Calculated properties

wurtzite AlN alloyed with Ga and Gd at 8.33% and 8.33% of the cation sites, respectively (stress-free, one quasi-random Al40Ga4Gd4N48 cell, uniform polarization reversal through the layered hexagonal structure) was studied in HSE06 on r2SCAN+rVV10 geometries (remark: 4f levels left out), where its computed energy band gap (at the transition state) equals 3.81 eV.
Within HSE06 on r2SCAN geometries, an O atom (bonded to 3 In and 1 Zn; 2.93 Å from the defect) at an O vacancy with one H 4.0 Å away (charge -1; as H on metal; the missing O was bonded to 2 In and 2 Zn; the metals nearest to the vacant site are In at 1.3 Å, In at 1.7 Å, In at 2.8 Å, Zn at 3.8 Å and Ga at 3.8 Å) in amorphous In-Ga-Zn-O (In:Ga:Zn = 3:1:2) (remark: such values missed their lab check; a learned potential made the glass; metals trap two of the electrons, and in HSE06 such forms are almost never as stable as charge +1) is found to have a C_Q(¹⁷O) of 1.00 MHz.
Within ωB97M-V/C-PCM//B3LYP-D4, the aqueous cleavage of the Si-Si bond of SiH(OH)-Si on an edge of a ten-atom cage cut from silicon and capped with H, as on a (100) face (a cluster model of silicon) by HF2⁻ with NH4⁺ (3 further explicit waters, etchant at 1 mol/L, its parts already together, associative path) (remark: this method missed its lab check) is found to have a ΔG‡(25 °C, largest rise from reactants or any earlier minimum) of 65.5 kJ mol⁻¹ and a per-bond log10 TST rate (rate in s⁻¹) for 1 M preassociated etchant at T = 25 °C of 1.3.
Within r2SCAN on HSE06 geometries, a Si vacancy in zirconium silicate [I41/amd] (charge 0, spin 1, about C1 symmetry, nucleus: O with 2 Zr at 1.97 Å, 2.44 Å from the atom with the most spin) (remark: a lower, rearranged state exists; the state is in doubt; in a test radical the isotropic part was over 25% off the all-electron value) is found to have a ¹⁷O hyperfine coupling (Axx + Ayy + Azz)/3 of -7.22 MHz and an anisotropic part b of the ¹⁷O hyperfine interaction (A∥ = a_iso + 2b) of -4.36 MHz.
Within a collision-limit estimate on r2SCAN-D4//PBE0-D3(BJ), the gas-phase reaction Ga(SiH3)Cl2 → GaCl2 + SiH3 (remark: not checked against measurements) is found to have an upper bound on log10(k∞/s⁻¹) at 200 °C of -11.6, an upper bound on log10(k∞/s⁻¹) at 300 °C of -6.4 and an upper bound on log10(k∞/s⁻¹) at 400 °C of -2.8.
Within LAK on r2SCAN geometries, a Zn atom (neighbours O at 1.93, 1.96, 2.08 and 2.14 Å; nearest metal In at 3.08 Å; 1.91 Å from the defect) at an O vacancy (charge +2; the missing O was bonded to 1 In, 1 Ga and 2 Zn; nearest metals Zn at 1.9 Å, Ga at 2.2 Å, In at 2.6 Å, Zn at 2.7 Å and Zn at 3.0 Å) in low-density amorphous structure of InGaZnO4 at 4.75 grams per cubic centimetre (remark: such values missed their lab check; a learned potential made the glass; includes a lasting rearrangement of the glass) is found to have a ⁶⁷Zn C_Q of -25.6 MHz and a quadrupolar asymmetry parameter ηQ of 0.42.
S trapped at a vacancy in Ti [P63/mmc] (S next to 10 Ti, including the vacancy's formation, S taken from S2 gas) was studied in RPBE on rescaled r2SCAN geometries (remark: not checked against measurements), where its E_sol (no ZPE) equals -1.28 eV and its ΔE_sol (with r2SCAN ZPE correction) equals -1.25 eV.
an α-In2Se3-type Al2Se2Te monolayer ordered Se-Al-Se-Al-Te upward (the polar form is the one with its fourfold metal below, in the reversed form with its fourfold metal above, on the polar form's lattice) was studied in r2SCAN meta-GGA (remark: not checked against measurements), where its VBM relative to the vacuum level above equals -5.118 eV and its conduction band edge with respect to the vacuum level above the slab equals -2.722 eV.
Co substituting for Y in cubic yttrium oxide [Ia-3] (charge +2, spin 3, on the Y site with 6 O at a mean 2.28 Å, about C1 symmetry, nucleus: Co with 4 O at 1.83 to 1.85 Å, part of the defect and with the most spin) was studied in PBEsol on HSE06 geometries (remark: a lower, rearranged state exists), where its Voronoi spin population of the atom equals 3.080 electrons.
Within r2SCAN molecular dynamics, the recoil ejection of AlF3 from the surface of fluorinated α-Al2O3(1-102) (terminal F 8.2 nm⁻², bridging F 8.2 nm⁻²) (kick along the outward normal to the group AlF3 as a whole with ligands that it shared with its neighbours, which has 3 Al-O and 4 F-Al bonds to the surface and whose Al lies 1.57 Å below the highest atom, 1.22 nm² cell at 0 K) (remark: not checked against measurements) is found to have an est. post-escape outward K.E. of AlF3 (recoil energy 10.83 eV) of 1.04 eV and an est. post-escape outward K.E. of AlF3 (recoil energy 16.19 eV) of 5.66 eV.
NH2 adsorbed on bare IrO2(110) (coverage 0.83 per nm², intact) was studied in rev-vdW-DF2 (remark: the same calculation in r2SCAN+rVV10 missed its lab check; the thin slab distorts), where its E_ads (negative for stable adsorption) equals -3.30 eV.
an O vacancy near the interface of amorphous Al2O3 on bixbyite In2O3(001) (2.5 Å into the bixbyite In2O3 from interface 2, at a site bonded to 4 In) was studied in HISS (remark: one site in one model; shallow levels aren't counted), where its charge state of lowest formation energy with EF at the VBM of In2O3 in the bixbyite structure equals 2 e and its charge state of lowest formation energy with EF at the CBM of In2O3 in the bixbyite structure equals 0.00 e.
Mo(CH2CHCH2)Cp(CO)2 adsorbed on Mo(321) precovered with 1.8 (Cp) per nm² (1.67 nm² cell) was studied in rev-vdW-DF2 (remark: an adsorbate's ring lies on the surface, and has nearly left its metal; it may split as it lands), where its shortest Mo_ads–Mo_surf distance equals 2.59 Å, its shortest C–Mo bond length between adsorbate and surface equals 2.10 Å, its shortest H–Mo bond length between adsorbate and surface equals 1.92 Å, its shortest O–Mo bond length between adsorbate and surface equals 2.12 Å, its longest intra-adsorbate C-H bond length equals 1.23 Å and its longest intra-adsorbate Mo-C bond length equals 2.53 Å.
Bi substituting for Al in Mo3Al [Pm-3n] (rich limits set by the pure elements or spontaneous vacancies, ignoring other compounds) was studied in r2SCAN meta-GGA (remark: not checked against measurements), where its dissolution energy of Bi from bulk Bi (Mo-rich) equals 1.96 eV and its dissolution energy of Bi from bulk Bi (Al-rich) equals 2.99 eV.
A Zn atom (bonded to 4 O and 1 H; to 4 O without the defect; 1.93 Å from the defect) at an O vacancy holding two H (charge 0; as two H on metals; the missing O was bonded to 2 Ga and 2 Zn; nearest metals Ga at 2.2 Å, Ga at 2.4 Å, Zn at 2.5 Å, Zn at 2.6 Å and Ga at 3.6 Å) in Ga-Zn-O in the amorphous phase (Ga:Zn at. ratio 2:1) was studied in HSE06 on r2SCAN geometries (remark: such values missed their lab check; a learned potential made the glass), where its ⁶⁷Zn C_Q equals -16.6 MHz.
chlorine substituting for aluminum at the coincidence interface of Al3Sc(111) with N-terminated wurtzite-type AlN(000-1) (one solute atom per 1.16 nm², matched at 4:13 surface cells, rotated by 13.9°, AlN strained by 3.2% and 3.2%) was studied in r2SCAN meta-GGA (remark: not checked against measurements; an idealized interface, with no sites tried inside the AlN; the conductor would break within itself first; the fracture surfaces are metastable), where its fracture-surface segregation energy of a substitutional solute relative to bulk Al3Sc, solute on the Al3Sc side (negative if bound) equals -4.47 eV.
An O atom (neighbours Ga at 1.92 Å (which has 4 O), Ga at 1.93 Å (6 O), In at 2.23 Å (4 O), In at 2.62 Å (7 O); 2.34 Å from the defect) at an O vacancy (charge 0; the missing O was bonded to 2 In and 1 Ga; nearest metals In at 1.5 Å, In at 1.8 Å, Ga at 1.9 Å, Ga at 3.5 Å and In at 3.6 Å) in amorphous In-Ga oxide (In:Ga = 2:1) (1 eV broadening, energy scale calibrated to ZnO's measured peak) was studied in r2SCAN with a full core hole (remark: such values missed their lab check; a learned potential made the glass), where its leading-edge position of the O K-edge XAS at σ_abs = 0.25 Mb equals 531.82 eV, its E_centroid (O K-edge XAS, 528–548 eV) equals 538.66 eV, its O K-edge NEXAFS peak position (1st of 3) equals 534.1 eV, its energy of the 2nd of 3 maxima in the oxygen K-edge X-ray absorption spectrum equals 538.8 eV and its energy position of peak 3 of 3 in the O K-edge absorption spectrum equals 544.6 eV.
Within r2SCAN+rVV10, a shorted capacitor of tetragonal (P4mm) BaTiO3 (001) on SrO-ended SrRuO3(001) and under TiN(001) (17 cation planes thick, ending in TiO2, cubic perovskite SrRuO3 and rock-salt TiN strained to fit the film, abrupt single-domain model, polarized away from the top interface, at the interface that the polarization points toward) (remark: not checked against measurements; the top electrode is strained by up to 6.1%) is found to have a number of contacts per unit area between film Ti and electrode O atoms of 6.4 per nm², a shortest Ti(film)–O(electrode) distance of 1.81 Å, an average Ti–O contact length (Ti in the film, O in the electrode) of 1.81 Å, a number of contacts per unit area between film O and electrode Sr atoms of 25.4 per nm², a shortest O(film)–Sr(electrode) distance of 2.84 Å and an average O–Sr contact length (O in the film, Sr in the electrode) of 2.84 Å.
Within HSE06 hybrid DFT, an Al atom (bonded to 2 O at 1.70 to 1.85 Å and 2 As at 2.43 to 2.52 Å; 2.1 Å from the defect's centre; 0.9 Å into the amorphous Al2O3 from the interface) at an O vacancy (charge 0; 1.0 Å into the amorphous Al2O3 from the interface) in a stack of Al2O3 on the As-terminated In0.5Ga0.5As(001) surface (remark: one small model of the interface; the alloy is an ordered stand-in; includes a wider rearrangement of the stack) is found to have a ground-state intrinsic atomic orbital (IAO) charge on the aluminum atom of 0.93 e.
The ligand transfer F* + Ga(CH3)3 → CH3* + GaF(CH3)2, which hands CH3 to a top Sn atom (originally bonded to 6 F) on SnF4 (001) (1.65 nm² cell) was studied in rev-vdW-DF2//r2SCAN+rVV10 (remark: not checked against measurements; its electronic state is in doubt), where its pre-reaction adsorption energy, negative for a bound state equals -0.45 eV.
Within collision-limit rate theory on PW6B95-D3(BJ)//ωB97X-D3(BJ), the metathesis reaction ZrHCl3 + AlH3 → ZrH2Cl2 + AlH2Cl in the gas phase (remark: not checked against measurements; no saddle was found, and the real rate may be far lower; the pair may be trapped as a complex) is found to have a log10 of an upper limit on the rate constant (cm³ molecule⁻¹ s⁻¹) at 100 °C in the high-pressure limit of -15.5, a log10 of an upper limit on the rate constant (cm³ molecule⁻¹ s⁻¹) at 200 °C in the high-pressure limit of -13.9, a log10 of an upper limit on the rate constant (cm³ molecule⁻¹ s⁻¹) at 300 °C in the high-pressure limit of -12.9 and a log10 of an upper limit on the rate constant (cm³ molecule⁻¹ s⁻¹) at 400 °C in the high-pressure limit of -12.1.
The reaction Se-Se + HCl → Se-Cl + H-Se of one molecule with one Se-Se bond in glassy GeSe2 (at one 2.4 Å bond picked for a low transition state, with the attacked Se bonded to 1 Ge and 1 Se, and the leaving Se to 1 Ge and 1 Se at an angle of 94° to the bond) was studied in r2SCAN+rVV10 (remark: this method missed its lab check on reaction energies; a learned potential made the glass), where its change in Gibbs free energy on reaction at 1 bar per gaseous species and 25 °C equals 1.20 eV, its change in Gibbs free energy on reaction at 1 bar per gaseous species and 400 °C equals 1.73 eV and its change in Gibbs free energy on reaction at 1 bar per gaseous species and 900 °C equals 2.41 eV.
gaseous Mg(OH)(acac) (name: (acetylacetonato)(hydroxo)magnesium) was studied in binary-encounter-Bethe (BEB) theory on Hartree-Fock orbitals with an ωB97M-V threshold (remark: this method missed its lab check), where its maximum of the total ionization cross section σ_ion(E) for electron collisions equals 17.2 Å².
Within ωB97M-V/C-PCM//B3LYP-D4, H3PO4-assisted hydrolysis of the Si–N bond in the silicon nitride cluster model Si(OH)2F-NHSiH3 in aqueous solution (3 further explicit waters, etchant at 1 mol/L, associative path) (remark: this method missed its lab check) is found to have a Gibbs energy change ΔG for forming the prereaction complex from the separated reactants at 25 °C of 14.3 kJ mol⁻¹.